Calculated properties

Calculations on the InAlAs2 (110)–Pt7Cu interface with r2SCAN with HSE06 band edges (remark: this method failed its lab check) yield an electron barrier of 0.43 eV and a hole barrier of 0.93 eV.
With r2SCAN+rVV10, we obtain for cubic Fe (100) deposited on tetragonal PbTiO3 (100) a shortest distance across of 1.90 Å and an interface dipole of -0.42 eV.
With r2SCAN+rVV10, we obtain for P63/mmc WS2(0001) on R-3m TlBiS2(0001) a work of separation of 0.22 J/m², a shortest distance across of 3.29 Å and an interface dipole of 0.05 eV.
With r2SCAN+rVV10, we obtain for monolayer MoSSe (S side down) on Sn(100) a unrelaxed work of separation of 0.437 J/m², a spacing of 3.205 Å, a work function of the contact of 4.222 eV and a change of vacuum level on adding the sheet of -0.150 eV.
With r2SCAN+rVV10 with HSE06 band edges, we obtain for chalcopyrite AgInTe2 (110) with a trigonal CaMg2N2 (0001) overlayer a valence offset (film less substrate) of -0.15 eV and a conduction offset (film less substrate) of 2.36 eV.
Calculations on tetragonal Ba4As2O (110) deposited on orthorhombic LaOS (110) with r2SCAN+rVV10 yield a work of separation of 1.21 J/m², a shortest distance across of 2.22 Å and an interface dipole of -0.10 eV.
Calculations on Pb0.5Ca0.5SnO3/PbSnO3 on a (001) PbSnO3 substrate with a dielectric-dependent hybrid + spin-orbit coupling (remark: this method failed a lab check: barrier for electrons) yield an electron barrier from the first layer into the second of -0.277 eV.
Calculations on orthorhombic SrCO3 (101) with an orthorhombic AlInN2 (010) [wurtzite (10-10)] overlayer with r2SCAN+rVV10 with HSE06 band edges yield a valence offset (film less substrate) of 1.81 eV and a conduction offset (film less substrate) of -2.08 eV.